Relaxed structures from a DFT study of interstitial Si in Al4Sb3As (P-43m)

They can include metastable forms and reference structures, such as a clean host or a free molecule. Learned potentials proposed many of the starting structures, and made any amorphous part.

A periodic cell (Al24As6Sb18Si, charge +2), relaxed in DD-RSH-CAM:
49
Lattice="-6.0351 -6.0351 6.0351 -6.0351 6.0351 6.0351 -6.0351 0 -12.0703" pbc="T T T"
Sb -9.028 -0.034 -9.05
Al -7.485 1.45 -7.504
As -5.969 0.061 -6.1
Sb -9.049 -3.013 -6.025
Sb -9.034 3.014 -6.03
Al -10.715 -4.691 -4.695
Al -7.379 -1.367 -4.683
Al -10.628 1.436 -4.614
Al -4.566 1.46 -4.593
Si -9.023 -3.063 -3.056
Sb -3.02 -0.024 -3.053
Sb -12.046 -3.016 -3.046
Sb -6.04 -3.019 -3.018
Sb -15.064 -0.019 -2.995
Sb -9.033 -0.023 -3.035
Sb -12.054 3.015 -3.031
Al -13.498 1.448 -1.458
Al -10.612 4.58 -1.466
Al -10.672 -1.39 -1.395
Al -4.583 -1.421 -1.433
Al -7.451 1.435 -1.441
Sb -9.019 -3.008 -0.023
As -12.087 0.043 0.027
As -6.008 0.016 0.004
Sb -9.045 3.014 -0.027
Al -13.487 -1.458 1.431
Al -7.432 -1.426 1.444
Al -10.594 1.442 1.44
Al -4.555 1.434 1.466
Al -7.472 4.535 1.463
Sb -12.059 -3.019 3.012
Sb -6.026 -3.037 3.017
Sb -15.067 0.022 3
Sb -9.056 -0.03 3.002
Sb -6.025 2.976 3.012
Al -7.499 -4.608 4.554
Al -10.574 -1.5 4.596
Al -4.615 -1.427 4.586
Al -7.499 1.44 4.559
Al -4.576 4.536 4.558
Al -13.406 1.347 4.68
As -6.045 0.018 6.017
Sb -9.081 2.985 6.005
As -6.089 5.947 5.961
Sb -9.012 -3.052 6.055
As -11.996 -0.085 6.095
Al -7.472 -1.417 7.451
Al -10.592 1.429 7.509
Al -7.511 4.534 7.46

A periodic cell (Al24As6Sb18Si, charge +1, net moment 1 μB), relaxed in DD-RSH-CAM with forces of up to 0.13 eV/Å left:
49
Lattice="-6.0351 -6.0351 6.0351 -6.0351 6.0351 6.0351 -6.0351 0 -12.0703" pbc="T T T"
Sb -9.049 -0.045 -9.045
Al -10.636 -1.453 -7.45
Al -7.514 1.448 -7.493
As -6.004 0.052 -6.083
Sb -9.029 -3.026 -5.98
As -12.07 0.013 -6.032
Sb -9.043 3.017 -6.007
Al -10.77 -4.618 -4.631
Al -7.374 -1.411 -4.612
Al -10.616 1.428 -4.579
Al -4.566 1.445 -4.608
Sb -2.976 0.01 -3.053
Si -9.039 -3.288 -3.022
Sb -12.157 -2.986 -3.04
Sb -9.041 -0.062 -3.026
Sb -15.097 0.007 -3.003
Sb -12.056 3.01 -3.011
Al -7.459 1.426 -1.478
Al -10.702 -1.42 -1.444
Al -4.513 -1.405 -1.432
Al -13.511 1.444 -1.446
Al -10.638 4.59 -1.44
Sb -9.045 -3.028 -0.066
As -6.005 0.013 -0.023
As -12.069 0.052 0.024
Sb -9.029 3.017 -0.05
Al -13.472 -1.441 1.416
Al -7.439 -1.447 1.4
Al -10.563 1.449 1.433
Al -7.466 4.545 1.444
Al -4.568 1.435 1.452
Sb -12.061 -3.024 2.987
Sb -6.021 -3.015 3.009
Sb -15.077 -0.002 3.005
Sb -9.034 -0.042 2.992
Sb -6.025 2.989 3.011
Sb -11.958 3.052 3.015
Al -7.472 -4.577 4.567
Al -10.595 -1.488 4.572
Al -13.345 1.417 4.607
Al -7.478 1.436 4.569
Al -4.576 4.545 4.573
Sb -9.043 -3.044 6.03
Sb -9.044 2.993 6.022
As -6.078 5.964 5.975
As -12.003 -0.068 6.074
Al -7.53 -1.407 7.441
Al -10.606 1.455 7.486
Al -7.488 4.547 7.478

A periodic cell (Al24As6Sb18Si), relaxed in DD-RSH-CAM:
49
Lattice="-6.0351 -6.0351 6.0351 -6.0351 6.0351 6.0351 -6.0351 0 -12.0703" pbc="T T T"
As -6.088 -0.018 -11.722
Al -7.567 -1.517 -10.448
Al -7.558 1.443 -7.484
Al -10.757 4.663 -7.302
As -6.075 -0.018 -6.098
Sb -9.124 -3.056 -5.984
Sb -9.125 2.998 -6.022
Al -4.574 1.398 -4.691
Al -7.513 -1.439 -4.637
Al -10.671 1.411 -4.571
Al -10.657 -4.554 -4.41
Sb -6.005 -2.959 -3.101
Sb -3.001 -0.017 -3.073
Sb -6.033 2.912 -3.102
Sb -9.075 -0.03 -3.027
Sb -12.152 -2.959 -2.949
Sb -12.123 2.909 -2.944
Al -4.553 -1.465 -1.463
Al -7.484 1.408 -1.474
Al -10.649 4.531 -1.45
Al -10.641 -1.435 -1.42
Al -13.584 1.392 -1.362
Sb -9.034 -3.054 -0.07
As -12.081 -0.018 0.045
As -6.018 -0.024 -0.025
Sb -9.034 2.995 -0.026
Al -7.394 4.663 1.25
Al -13.538 -1.504 1.436
Al -7.461 -1.502 1.388
Al -10.6 1.442 1.435
Al -4.603 1.462 1.415
Sb -8.985 -0.01 2.95
Sb -6.058 -3.083 3.01
Sb -15.109 -0.069 3.012
Sb -6.066 3.035 3.007
Sb -3.131 -0.007 3.064
Al -10.581 -1.518 4.397
Al -13.527 1.481 4.401
Al -4.654 -1.497 4.628
Al -7.516 1.461 4.601
Al -7.414 -4.725 4.71
As -12.061 -0.019 5.677
Sb -9.069 -3.041 5.97
As -6.096 -0.018 6.041
Sb -9.081 3.002 6.08
Al -10.73 1.312 7.348
Al -7.557 -1.473 7.47
Si -12.089 -0.076 9.047
Sb -9.11 -0.029 9.083

A periodic cell (Al24As6Sb18Si, charge -1, net moment 1 μB), relaxed in DD-RSH-CAM with forces of up to 0.16 eV/Å left:
49
Lattice="-6.0351 -6.0351 6.0351 -6.0351 6.0351 6.0351 -6.0351 0 -12.0703" pbc="T T T"
Sb -8.982 -0.028 -9.113
Al -10.549 -1.413 -7.473
Al -7.46 1.401 -7.507
Al -10.623 4.529 -7.42
As -6.025 -0.036 -6.098
Sb -8.962 -2.963 -6.025
As -12.029 -0.008 -6.01
Sb -8.989 2.955 -6.02
Si -11.283 5.631 -5.22
Al -4.681 1.5 -4.706
Al -7.412 -1.434 -4.561
Al -13.387 4.495 -4.553
Al -13.497 -1.421 -4.544
Al -10.591 1.443 -4.548
Al -10.402 -4.386 -4.364
Sb -3.148 0.076 -3.185
Sb -9.013 -0.008 -3.002
Sb -12.06 -2.95 -2.93
Sb -15.073 -0.027 -2.915
Sb -12.057 2.891 -2.894
Al -10.567 4.554 -1.458
Al -10.588 -1.407 -1.392
Al -4.483 -1.44 -1.449
Al -7.456 1.453 -1.446
Al -13.473 1.359 -1.323
As -5.993 -0.004 -0.052
Sb -9.012 -2.986 0.02
Sb -9.012 3.003 0.031
As -12.029 -0.038 0.127
Al -7.438 -1.397 1.433
Al -4.554 1.399 1.412
Al -13.541 -1.456 1.518
Al -10.577 1.455 1.504
Al -7.468 4.574 1.517
Sb -12.054 -3.01 3.039
Sb -5.951 -2.926 2.968
Sb -5.974 2.946 3.003
Sb -9.013 -0.006 3.052
Sb -12.011 3.026 3.064
Sb -14.952 0.061 3.177
Al -7.698 -4.33 4.294
Al -10.616 -1.427 4.618
Al -7.444 1.442 4.612
Al -13.395 1.472 4.715
As -6.88 5.653 5.151
Sb -9.057 -2.964 6.071
As -12.022 -0.022 6.137
Sb -9.022 2.97 6.089
Al -10.566 1.407 7.548

A periodic cell (Al24As6Sb18Si, charge -2), relaxed in DD-RSH-CAM:
49
Lattice="-6.0351 -6.0351 6.0351 -6.0351 6.0351 6.0351 -6.0351 0 -12.0703" pbc="T T T"
Sb -8.98 -0.028 -9.118
Al -10.548 -1.405 -7.476
Al -7.437 1.368 -7.503
Al -10.64 4.598 -7.361
As -6.003 -0.071 -6.113
Sb -8.977 2.923 -6.068
Sb -8.965 -2.962 -6.022
As -12.024 -0.006 -6.005
Si -11.252 5.618 -5.231
Al -4.693 1.491 -4.716
Al -7.406 -1.438 -4.563
Al -10.58 1.46 -4.553
Al -13.356 4.589 -4.594
Al -13.507 -1.406 -4.538
Al -10.439 -4.398 -4.385
Sb -3.147 0.086 -3.189
Sb -9.012 -0.012 -2.998
Sb -12.067 -2.945 -2.926
Sb -15.08 -0.021 -2.903
Sb -12.086 2.9 -2.921
Al -10.562 4.516 -1.48
Al -10.596 -1.404 -1.387
Al -4.438 -1.447 -1.435
Al -7.445 1.448 -1.441
Al -13.463 1.362 -1.323
As -5.977 -0.015 -0.058
Sb -9.015 -2.991 0.019
Sb -8.993 3.003 0.042
As -12.037 -0.047 0.138
Al -7.431 -1.397 1.429
Al -4.566 1.401 1.425
Al -13.572 -1.484 1.494
Al -10.582 1.458 1.501
Al -7.453 4.574 1.552
Sb -12.057 -3.005 3.034
Sb -5.961 -2.927 2.974
Sb -5.95 2.961 3.037
Sb -9.014 -0.007 3.05
Sb -12.004 3.031 3.079
Sb -14.971 0.051 3.153
Al -7.7 -4.343 4.325
Al -10.623 -1.417 4.625
Al -7.442 1.446 4.617
Al -13.408 1.458 4.702
As -6.939 5.638 5.113
Sb -9.072 -2.952 6.081
As -12.034 -0.02 6.142
Sb -8.997 2.972 6.121
Al -10.567 1.406 7.549

A periodic cell (Al24As6Sb18Si, charge +4), relaxed in DD-RSH-CAM:
49
Lattice="-6.0351 -6.0351 6.0351 -6.0351 6.0351 6.0351 -6.0351 0 -12.0703" pbc="T T T"
Al -7.577 1.387 -7.482
Sb -9.206 -3.084 -6.061
Sb -9.145 2.998 -6.09
As -6.121 -0.005 -6.016
Si -10.777 -4.59 -4.588
Al -10.686 1.438 -4.61
Al -4.67 1.444 -4.556
Al -7.565 -1.426 -4.545
Sb -12.186 -3.06 -3.048
Sb -5.979 -2.984 -2.992
Sb -9.126 0.031 -3.011
Sb -3.071 0.009 -3.028
Sb -12.122 3.037 -3.041
Sb -6.087 3.041 -3.002
Al -13.595 1.399 -1.584
Al -10.597 -1.547 -1.535
Al -7.505 1.437 -1.462
Al -7.543 -4.547 -1.402
Al -4.524 -1.309 -1.301
Al -10.777 4.502 -1.339
Sb -9.127 -3.022 0.039
As -12.128 0.008 -0.003
As -6.112 0.02 0.036
As -0.065 0.03 0.027
Sb -9.034 3.055 -0.039
Al -13.597 -1.571 1.401
Al -10.499 1.452 1.43
Al -7.522 -1.459 1.461
Al -1.53 -1.441 1.465
Al -13.514 1.503 1.505
Al -4.669 1.481 1.483
Al -7.519 4.617 1.457
Sb -6.102 -3.063 3.019
Sb -15.239 -0.012 2.963
Sb -9.08 -0.034 3.039
Sb -3.093 -0.009 3.013
Sb -6.107 3.056 3.033
Al -4.778 -1.352 4.497
Al -7.58 -4.551 4.602
Al -10.684 -1.432 4.593
Al -7.54 1.47 4.563
Al -4.652 4.608 4.585
Sb -9.158 -3.024 6.032
As -12.135 0.009 6.012
As -6.121 0.017 6.044
Sb -9.093 3.002 6.042
Al -7.569 -1.468 7.413
Al -10.681 1.453 7.465
Sb -9.132 -0.055 9.006

A periodic cell (Al24As6Sb18Si, charge +3, net moment 1 μB), relaxed in DD-RSH-CAM:
49
Lattice="-6.0351 -6.0351 6.0351 -6.0351 6.0351 6.0351 -6.0351 0 -12.0703" pbc="T T T"
Al -7.565 1.405 -7.494
Sb -9.2 -3.036 -6.078
Sb -9.137 2.994 -6.083
As -6.112 0.025 -6.016
Si -10.745 -4.601 -4.603
Al -7.55 -1.415 -4.568
Al -10.683 1.438 -4.604
Al -4.644 1.452 -4.565
Sb -12.157 -3.06 -3.064
Sb -5.986 -2.965 -2.974
Sb -9.12 0.021 -3.018
Sb -3.063 0.009 -3.019
Sb -12.133 3.017 -3.035
Sb -6.084 3.025 -3.006
Al -13.605 1.406 -1.558
Al -10.597 -1.551 -1.534
Al -7.525 1.446 -1.461
Al -10.791 4.527 -1.364
Al -4.555 -1.31 -1.318
Sb -9.106 -3.036 0.011
As -12.12 -0.021 -0.023
As -6.119 0.035 0.038
As -0.065 0.021 0.022
Sb -9.064 3.059 -0.04
Al -13.594 -1.562 1.414
Al -7.534 -1.456 1.449
Al -10.537 1.454 1.434
Al -1.528 -1.445 1.47
Al -13.526 1.505 1.503
Al -4.661 1.475 1.488
Al -7.528 4.603 1.458
Sb -6.103 -3.039 3.009
Sb -15.232 -0.041 2.993
Sb -9.094 -0.034 3.034
Sb -3.095 -0.017 3.026
Sb -6.111 3.046 3.036
Al -4.781 -1.364 4.528
Al -7.562 -4.551 4.594
Al -10.684 -1.446 4.597
Al -13.559 1.45 4.624
Al -7.562 1.476 4.568
Al -4.654 4.597 4.589
Sb -9.144 -3.03 6.036
As -12.12 -0.006 6.034
As -6.137 0.034 6.043
Sb -9.108 3.024 6.043
Al -7.563 -1.464 7.424
Al -10.675 1.455 7.476
Sb -9.133 -0.053 9.017

A periodic cell (Al24As6Sb18Si, charge +1, net moment 1 μB), relaxed in HSE06 with forces of up to 0.18 eV/Å left:
49
Lattice="-6.0351 -6.0351 6.0351 -6.0351 6.0351 6.0351 -6.0351 0 -12.0703" pbc="T T T"
Al -7.494 -1.425 -10.607
Sb -9.074 0.052 -9.029
Al -7.463 1.423 -7.345
Al -10.629 4.579 -7.327
Sb -9.075 -3.027 -6.037
As -6.01 -0.055 -5.975
As -12.042 0.026 -6.032
Sb -9.039 3.019 -5.874
Al -10.642 -4.572 -4.558
Al -7.496 -1.489 -4.565
Al -4.572 1.418 -4.555
Al -10.645 1.437 -4.511
Sb -12.128 -3.026 -2.983
Sb -9.073 -0.05 -3.002
Sb -3.001 -0.058 -3.017
Sb -12.118 3.021 -2.988
Sb -6.033 2.987 -3.005
Al -4.587 -1.498 -1.457
Al -7.498 1.419 -1.46
Al -10.651 -1.454 -1.415
Al -13.53 1.416 -1.413
Al -10.622 4.557 -1.426
Sb -9.086 -3.032 0.016
As -6.071 -0.065 -0.037
As -12.069 0.003 0.034
Sb -9.03 3 -0.003
Al -4.606 1.431 1.303
Al -7.465 4.608 1.392
Al -7.506 -1.474 1.45
Al -13.494 -1.409 1.531
Al -10.609 1.462 1.455
Sb -6.013 -3.012 3.004
Sb -15.121 0.012 3.049
Sb -9.031 0.022 3.013
Sb -12.081 2.987 3.025
Sb -6.032 3.028 3.009
Si -3.218 3.002 3.043
Al -7.47 -4.602 4.525
Al -10.641 -1.421 4.529
Al -4.598 -1.445 4.595
Al -7.468 1.438 4.609
Al -13.547 1.462 4.596
Sb -9.051 -3.01 5.908
As -12.062 0.015 6.003
As -6.078 -5.989 6.07
Sb -9.037 3.012 6.057
Al -7.475 -1.462 7.404
Al -10.628 1.431 7.473
Sb -9.07 -0.056 9.057

A periodic cell (Al24As6Sb18Si, charge +1, net moment 1 μB), relaxed in DD-RSH-CAM with forces of up to 0.21 eV/Å left:
49
Lattice="-6.0351 -6.0351 6.0351 -6.0351 6.0351 6.0351 -6.0351 0 -12.0703" pbc="T T T"
Al -7.495 -1.424 -10.607
Sb -9.074 0.052 -9.028
Al -7.458 1.419 -7.345
Al -10.634 4.585 -7.326
Sb -9.074 -3.028 -6.039
As -6.008 -0.057 -5.973
As -12.04 0.027 -6.033
Sb -9.038 3.02 -5.884
Al -10.641 -4.572 -4.558
Al -7.496 -1.49 -4.566
Al -4.571 1.417 -4.555
Al -10.644 1.44 -4.516
Sb -12.128 -3.026 -2.983
Sb -3 -0.059 -3.016
Sb -9.074 -0.049 -3.004
Sb -12.117 3.021 -2.989
Sb -6.033 2.986 -3.006
Al -4.589 -1.499 -1.456
Al -7.498 1.417 -1.461
Al -10.651 -1.454 -1.415
Al -13.529 1.414 -1.414
Al -10.622 4.557 -1.426
Sb -9.086 -3.033 0.016
As -6.074 -0.068 -0.038
As -12.067 0.005 0.033
Sb -9.03 2.999 -0.004
Al -4.611 1.426 1.303
Al -7.464 4.608 1.39
Al -7.506 -1.475 1.451
Al -13.492 -1.409 1.526
Al -10.608 1.461 1.455
Sb -6.015 -3.012 3.006
Sb -15.12 0.011 3.048
Sb -9.032 0.02 3.015
Sb -12.081 2.985 3.025
Sb -6.033 3.028 3.009
Si -3.222 3.001 3.044
Al -7.474 -4.6 4.531
Al -10.642 -1.422 4.533
Al -4.597 -1.444 4.595
Al -7.468 1.438 4.61
Al -13.547 1.461 4.597
Sb -9.054 -3.007 5.917
As -12.063 0.016 6.003
As -6.08 -5.985 6.072
Sb -9.038 3.011 6.057
Al -7.471 -1.457 7.406
Al -10.629 1.43 7.474
Sb -9.072 -0.055 9.058
